We ran r2SCAN+rVV10 on La/Nb co-doped tetragonal HfO₂ (P42/nmc) with 3.12% La and 3.12% Nb on the cation sites (cell and ions relaxed to zero stress, single Hf₃₀LaNbO₆₄ SQS cell) (remark: the tetragonal cell is distorted, and is tetragonal only on average) and found that its effective number of nearest neighbors of La is 7.7, its mean bond length at La sites is 2.399 Å, its effective number of nearest neighbors of Hf is 6.6, its mean bond length at Hf sites is 2.132 Å, its effective number of nearest neighbors of Nb is 4.4 and its mean bond length at Nb sites is 1.920 Å.

We ran r2SCAN+rVV10 on polar orthorhombic (Pca21) HfO₂ with Sc on 12.5% of the cation sites and compensating vacancies on 3.12% of the O sites ((111)-oriented film, ε = +2% (biaxial), one Hf₂₈Sc₄O₆₂ special quasirandom structure, monodomain, x1 along the long cell axis, x3 along P referenced to fluorite) (remark: not checked against measurements) and found that its piezoelectric constant e33 is -0.41 C/m2, its piezoelectric constant e31 is -1.19 C/m2, its piezoelectric constant e32 is -0.97 C/m2, its piezoelectric constant e15 is -0.06 C/m2 and its piezoelectric constant e24 is 0.76 C/m2.

When one extra H2O molecule (intact or dissociated into two OH groups) in low-density a-InGaZnO₄ (4.75 g/cm³) (at a site beside a void where it rests at charge 0 as two hydroxyls, with O bonded to Zn at 2.01 Å, In at 2.29 Å, In at 2.30 Å, and O bonded to Ga at 1.91 Å, In at 2.35 Å, Fermi level at the conduction band minimum, against water vapour) is calculated with DD-PBE0 (remark: a learned potential made the glass; not checked against measurements, and a related check on crystals missed; without dispersion; one site in one model), the formation energy of the defect in the 0 charge state is -1.23 eV.

We ran optB88-vdW//rev-vdW-DF2 on CH₃C(C)CH* dissociation to CH₂C(C)CH* + H* over ε-TaN(101̄1) with N termination (remark: not checked against measurements) and found that its ΔE_r (each adsorbed species calculated separately) is -0.07 eV.